DFT results

the antipolar Pbca phase of Hf0.5Zr0.5O2 with 6.25% cation-site Sc and 3.12% anion-site H substitution (stress-free, one quasi-random Hf15Zr15Sc2O62H2 cell) was studied in r2SCAN+rVV10, where its CN_eff(Sc) equals 6.8, its mean bond length around Sc equals 2.152 angstrom, its CN_eff(Hf) equals 6.9, its mean bond length around Hf equals 2.133 angstrom, its CN_eff(Zr) equals 6.8 and its mean bond length around Zr equals 2.144 angstrom.

Within r2SCAN+rVV10, polar orthorhombic (Pca21) Hf0.5Zr0.5O2 with Sc on 9.38% of the cation sites and V on 9.38% of the cation sites (stress-free, one quasi-random Hf13Zr13Sc3V3O64 cell) is found to have a CN_eff(Sc) of 6.2, a mean bond length around Sc of 2.139 angstrom, a CN_eff(Hf) of 6.4, a mean bond length around Hf of 2.116 angstrom, a CN_eff(Zr) of 6.7 and a mean bond length around Zr of 2.137 angstrom.